Calculated properties

| compound | space group | theory | colour parameter L* | a* (CIELAB colour) | CIELAB b* | CIELAB chroma C* |
|---|---|---|---|---|---|---|
| La5YS6 | No. 12 | r2SCAN meta-GGA | 67 | 23 | 17 | 29 |
| Y2Pd3Ag4 | No. 12 | r2SCAN meta-GGA | 72 | -2 | -1 | 2 |
| La4RuAg2 | No. 12 | r2SCAN meta-GGA | 77 | 2 | 0.00 | 2 |
| SrZnSbH | P4/nmm | r2SCAN meta-GGA | 69 | 1 | -10 | 10 |
| Ba2Ga3Sn | No. 69 | r2SCAN meta-GGA | 71 | 9 | -1 | 9 |
| L12 Pd3Au | - | r2SCAN meta-GGA | 84 | 1 | 3 | 3 |
| Sc4IrGa3 | No. 123 | r2SCAN meta-GGA | 80 | 0.00 | 1 | 1 |
| PrAl2Si2 | P-3m1 | r2SCAN meta-GGA | 73 | 0.00 | -4 | 4 |
| Y4O | Pm-3m | r2SCAN meta-GGA | 75 | 0.00 | 1 | 1 |
| Rh2IrAl | No. 139 | r2SCAN meta-GGA | 84 | 0.00 | 3 | 3 |
| TaNbGaC | P-6m2 | r2SCAN meta-GGA | 74 | 1 | -2 | 2 |
| ReTc | P-6m2 | r2SCAN meta-GGA | 82 | 0.00 | -1 | 1 |